| crystal | space group | functional | cell volume per atom [Å³ per atom] |
|---|---|---|---|
| Au2NiIn | Pmmm | PBEsol | 16.0 |
| tetragonal cobalt nickel tantalum silicide CoNiTaSi | P4mm, no. 99 | PET-OMat-S (machine-learned potential) | 12.8 |